{"compound": "SnZrS2Se2", "space_group": "P3m1", "method": "PBE+D3(BJ)", "elastic constant C33 [GPa]": 37.57, "elastic constant C44 [GPa]": 8.84, "Poisson's ratio (Hill average)": 0.247}
{"compound": "Co3Sn2Se2", "space_group": "R-3m", "system": "at the lattice parameters of Co3Sn2S2", "method": "DFT (PBE)", "density of states within about 0.2 eV of the Fermi level [states/eV per atom]": 0.520, "spin polarisation near the Fermi level [%]": 22.41, "largest spin moment on one atom [μB]": 0.256}